PBEsol predicts that MgZr$_2$C (R$\bar{3}$m) (using the MgTi$_2$C cell parameters) has an ab-plane electron-phonon resistivity at 300 K of 12.14 micro-ohm cm, an e-ph resistivity at 300 K (I ∥ c) of 28.54 micro-ohm cm, an e-ph coupling constant of 0.143 and an electronic mean free path at T = 300 K of 15.76 nm.
PBEsol gives LaMgPtGe$_2$ (I$\bar{4}$m2) (using the SrMgPtGe$_2$ cell parameters) an ab-plane electron-phonon resistivity at 300 K of 20.15 micro-ohm cm, an e-ph resistivity at 300 K (I ∥ c) of 27.12 micro-ohm cm, an e-ph coupling constant of 0.270 and an electronic mean free path at T = 300 K of 11.19 nm.